| Formula | System | Method | Remark | Change in adsorption energy from the clean surface (positive if weaker) [eV] |
|---|---|---|---|---|
| H$_2$O on Mo(321) precovered with 1.2 ethylbenzene molecules per nm² | 1.67 nm² cell, PhEt: ethylbenzene | r2SCAN+rVV10//rev-vdW-DF2 | the same calculation in rev-vdW-DF2 missed its lab check on clean surfaces; the clean surface's cell may differ in width | 0.05 |
| Rh(EtCp)(chd) adsorbed on Rh(211) precovered with 7.3 CO per nm² | 1.78 nm² cell, chd: 1,3-cyclohexadiene | r2SCAN+rVV10//rev-vdW-DF2 | the same calculation in rev-vdW-DF2 missed its lab check on clean surfaces; an adsorbate's ring lies on the surface, and has nearly left its metal; the slab's lower magnetic state isn't used; it binds differently on the clean surface | 1.01 |
| Ta(CH$_3$)$_3$Cl$_2$ on the CH$_3$-modified TaSi$_2$(10-12) slab (silicon termination, initial CH$_3$ surface density 6.5 per nm²) | 1.53 nm² cell | rev-vdW-DF2 | this method missed its lab check on clean surfaces; the surface itself rearranges; it binds differently on the clean surface | 0.78 |
| atomic I adsorbed on Co/Si-terminated CoSi(100) precovered with 1.3 iPr-amd per nm² | 1.56 nm² cell, iPr-amd: N,N'-diisopropylacetamidinate | rev-vdW-DF2 | this method missed its lab check on clean surfaces; the clean surface's cell may differ in width | -0.06 |
| Co(acac)3 adsorbed on Si-terminated CoSi2(111) precovered with 4.0 I per nm² | 1.49 nm² cell, acac: acetylacetonate | r2SCAN+rVV10//rev-vdW-DF2 | the same calculation in rev-vdW-DF2 missed its lab check on clean surfaces; it binds differently on the clean surface | 0.15 |
| NH$_2$* on Si-terminated tetragonal MoSi$_2$(112) precovered with 16.9 Si*/nm² | 1.24 nm² cell | r2SCAN+rVV10//rev-vdW-DF2 | the same calculation in rev-vdW-DF2 missed its lab check on clean surfaces; the surface itself rearranges; the layer rearranges into a lower form than its reference | -0.12 |
| SiH$_3$CH$_3$ on Ni/Si-terminated NiSi(111) with preadsorbed acac (1.9 nm⁻²) | 1.54 nm² cell, acac: acetylacetonate | r2SCAN+rVV10//rev-vdW-DF2 | the same calculation in rev-vdW-DF2 missed its lab check on clean surfaces; the clean surface's cell may differ in width | -0.02 |
| Al(CH3CH(CH2)CH3)3 adsorbed on Al-terminated RuAl(100) precovered with 1.2 dmbd per nm² | 1.61 nm² cell, dmbd: 2,3-dimethylbutadiene | r2SCAN+rVV10//rev-vdW-DF2 | the same calculation in rev-vdW-DF2 missed its lab check on clean surfaces; it binds differently on the clean surface | 0.67 |
| PtF$_6$ adsorbed on Si-terminated PtSi(011) (axes b < a < c) precovered with 5.7 Cl per nm² | 1.58 nm² cell | optB88-vdW//rev-vdW-DF2 | the same calculation in rev-vdW-DF2 missed its lab check on clean surfaces; the surface itself rearranges; the layer rearranges into a higher form than its reference, and a lower one may exist; an adsorbed state may be short-lived; it may split as it lands | 2.04 |
| Ru(chd)(CO)3 adsorbed on Ru(10-15) precovered with 5.9 NH per nm² | 1.69 nm² cell, chd: 1,3-cyclohexadiene | RPBE//rev-vdW-DF2 | the same calculation in rev-vdW-DF2 missed its lab check on clean surfaces; the layer rearranges into a higher form than its reference, and a lower one may exist; an adsorbed state may be short-lived; it may split as it lands; the search may have missed a lower arrangement of the layer; it binds differently on the clean surface | 1.51 |
| CH3C(CH2)CH3 adsorbed on Al-terminated θ-CuAl2(001) precovered with 2.7 (Cp) per nm² | 1.83 nm² cell | rev-vdW-DF2 | this method missed its lab check on clean surfaces; the clean surface's cell may differ in width; it binds differently on the clean surface | 0.49 |
| ScCp2Cl adsorbed on Al/Sc-terminated Al3Sc(111) precovered with 10.3 Sc per nm² | 2.03 nm² cell | r2SCAN+rVV10//rev-vdW-DF2 | the same calculation in rev-vdW-DF2 missed its lab check on clean surfaces; the program warned about an electronic state; an adsorbed state may be short-lived; it may split as it lands; it binds differently on the clean surface | -1.96 |
| SiH2I2 adsorbed on Si-terminated IrSi(011) (axes b < a < c) precovered with 4.4 PF3 per nm² | 1.57 nm² cell | r2SCAN+rVV10//rev-vdW-DF2 | the same calculation in rev-vdW-DF2 missed its lab check on clean surfaces; an adsorbed state may be short-lived; it may split as it lands; it binds differently on the clean surface | 0.43 |
| HCO adsorbed on the MeCp-precovered Ir(211) surface (1.6 MeCp/nm²) | 1.82 nm² cell | RPBE//rev-vdW-DF2 | the same calculation in rev-vdW-DF2 missed its lab check on clean surfaces; the clean surface's cell may differ in width | 0.04 |
| AlH(CH3)2 adsorbed on Al-terminated Al3Ta(110) precovered with 17.2 F per nm² | 1.4 nm² cell | optB88-vdW//rev-vdW-DF2 | the same calculation in rev-vdW-DF2 missed its lab check on clean surfaces; the surface itself rearranges; an adsorbed state may be short-lived; it may split as it lands; the layer has a lower arrangement that the search missed; may include a further rebuilding of the surface; the layer is metastable; it binds differently on the clean surface | 1.22 |
| SiH$_3$SiHSiH$_3$ adsorbed on the Ru/Si-terminated (110) facet of RuSi with CsCl-type structure at an Si precoverage of 14.4 per nm² | 0.97 nm² cell | rev-vdW-DF2 | this method missed its lab check on clean surfaces; the surface itself rearranges; a bond is so stretched that an adsorbate may be little more than its pieces; an adsorbed state may be short-lived; the clean surface was searched harder than the layer | 2.47 |
| Al(CH$_3$)$_3$ adsorbed on (110)-oriented, Al/Co-terminated CoAl after prior adsorption of 6.6 CH$_3$ per nm² | 0.91 nm² cell | optB88-vdW//rev-vdW-DF2 | the same calculation in rev-vdW-DF2 missed its lab check on clean surfaces; an adsorbed state may be short-lived; it may split as it lands; it binds differently on the clean surface | 0.53 |
| SiH$_3$Cl adsorbate on a C54-type TiSi$_2$(111) slab with Si termination and 4.4 preadsorbed CH$_3$CH(CH$_3$)O per nm² | 1.36 nm² cell | rev-vdW-DF2 | this method missed its lab check on clean surfaces; the surface itself rearranges; the layer rearranges into a lower form than its reference; an adsorbed state may be short-lived; a pose with a barely broken bond is lower; the search may have missed a lower arrangement of the layer | 0.06 |
| Si$_2$Cl$_6$ adsorbate on Si-terminated Mo$_3$Si(110) bearing 14.8 O atoms nm⁻² | 1.35 nm² cell | rev-vdW-DF2 | this method missed its lab check on clean surfaces; the surface itself rearranges; the layer rearranges into a lower form than its reference; the layer has a lower arrangement that the search missed; it binds differently on the clean surface | 0.27 |
| TiI4 adsorbed on Al-terminated γ-TiAl(110) precovered with 8.8 CH3 per nm² | 1.37 nm² cell | RPBE//rev-vdW-DF2 | the same calculation in rev-vdW-DF2 missed its lab check on clean surfaces; the surface itself rearranges; may include the slab's own magnetism; the layer rearranges into a lower form than its reference; the layer has a lower arrangement that the search missed; the search may have missed a lower arrangement of the layer; may include a further rebuilding of the surface; the layer is metastable; it binds differently on the clean surface | 0.52 |